First-principles data

Task: estimate the HSE06 ΔSCF on r2SCAN geometries result for a complex of Sb at the Si position and an O interstitial (Sb_Si–O_i) in zinc blende Si0.5Ge0.5 (an ordered alloy, charge -1, atom: Sb with 4 Ge at 2.59 to 2.63 Å and 1 O at 2.63 Å, part of the defect) (remark: such values missed their lab check, which had only other elements; one k-point can split like atoms by about 0.3 eV).
Answer: core-level Sb 3d binding-energy shift (relative to Sb on Si's site at charge +1) -0.69 eV